Formula	Symmetry	System	Functional	Remark	Result
B4 ZnO	-	vacancy on the zinc sublattice paired with a hydrogen interstitial defect ($\mathrm{V_{Zn}}$–$\mathrm{H_{i}}$), charge 0, spin 1/2, about C1 symmetry, nucleus: O with 3 Zn at 2.00 to 2.01 Å, with the most spin	PBEsol on HSE06 geometries	-	¹⁷O isotropic hyperfine coupling constant -15.2 MHz; axial component of the ¹⁷O hyperfine tensor, (A∥ − A$_{iso}$)/2 -51.5 MHz; ¹⁷O quadrupole coupling constant -2.47 MHz; Voronoi spin population of the atom 0.360 electrons
indium gallium zinc oxide (InGaZnO$_{4}$)	P2/m	silicon replacing gallium paired with interstitial oxygen ($\mathrm{Si_{Ga}}$–$\mathrm{O_{i}}$), Ga and Zn ordered in rows, charge 0, spin 1/2, about C1 symmetry, nucleus: O with 2 Ga at 1.86 to 2.10 Å and 2 Zn at 1.93 to 2.01 Å, 4.61 Å from the atom with the most spin	HSE06	this charge is never the stable one	¹⁷O isotropic hyperfine coupling constant -8.14 MHz; axial component of the ¹⁷O hyperfine tensor, (A∥ − A$_{iso}$)/2 -4.07 MHz; ¹⁷O quadrupole coupling constant -2.08 MHz; quadrupole asymmetry parameter 0.52; Voronoi spin population of the atom 0.022 electrons; s-orbital spin population in the atom's PAW sphere 0.001 electrons
anatase (TiO$_{2}$)	-	vacancy on the titanium sublattice ($\mathrm{V_{Ti}}$), charge -1, spin 1/2, about Cs symmetry, nucleus: O with 1 O at 1.31 Å and 2 Ti at 2.01 to 2.23 Å, 1.31 Å from the atom with the most spin	r²SCAN on HSE06 geometries	this charge is never the stable one; the state is in doubt; in a test radical the isotropic part was over 25% off the all-electron value	¹⁷O isotropic hyperfine coupling constant -58.6 MHz; axial component of the ¹⁷O hyperfine tensor, (A∥ − A$_{iso}$)/2 -75.0 MHz
alpha-quartz SiO$_{2}$	-	arsenic replacing silicon paired with phosphorus replacing silicon ($\mathrm{As_{Si}}$–$\mathrm{P_{Si}}$), charge -1, spin 1/2, about C1 symmetry, nucleus: O with 1 Si at 1.57 Å and 1 As at 1.93 Å, 1.93 Å from the atom with the most spin	r²SCAN on HSE06 geometries	this charge is never the stable one; in a test radical the isotropic part was over 25% off the all-electron value	¹⁷O isotropic hyperfine coupling constant -27.1 MHz; axial component of the ¹⁷O hyperfine tensor, (A∥ − A$_{iso}$)/2 -9.96 MHz